Calculated properties

Crystal & Symmetry & System & Theory & Remark & ¹¹⁹Sn isotropic hyperfine parameter [MHz] & Anisotropic ¹¹⁹Sn hyperfine coupling constant b (A∥ = a + 2b) [MHz] \\
\hline
zinc-blende SiGe & F-43m & Sn on Ge's site next to a vacancy of Si, an ordered alloy, charge 0, spin 1, about C3v symmetry, nucleus: Sn with 3 Si at 2.69 to 2.70 Å, part of the defect, 3.12 Å from the atom with the most spin & r2SCAN on HSE06 geometries & the ground state is unsure; probably depends on the cell's size; the isotropic part lacks core polarization & 179 & 5.70 \\
cassiterite (SnO2) & - & substitutional Pt on the Sn site, charge +1, spin 1/2, about D2h symmetry, nucleus: Sn with 6 O at 2.06 to 2.07 Å, 5.87 Å from the atom with the most spin, mean of 4 alike & HSE06 hybrid DFT & the isotropic part lacks core polarization & 2.33 & -0.07 \\
diamond (C) & - & O–Sn defect pair (O_C–Sn_C), charge +1, spin 1/2, about Cs symmetry, nucleus: Sn with 1 O at 1.88 Å and 5 C at 1.88 to 2.58 Å, part of the defect, 2.61 Å from the atom with the most spin & r2SCAN on HSE06 geometries & the isotropic part lacks core polarization & 150 & -14.9 \\
monoclinic HfO2 & P21/c & C on O's site next to Sn on Hf's site, charge -1, spin 1/2, on the O site with 4 Hf at a mean 2.20 Å, about C1 symmetry, nucleus: Sn with 5 O at 2.05 to 2.34 Å and 1 C at 2.06 Å, part of the defect, 2.06 Å from the atom with the most spin & r2SCAN on HSE06 geometries & this charge is never the stable one; the isotropic part lacks core polarization & 606 & -8.69 \\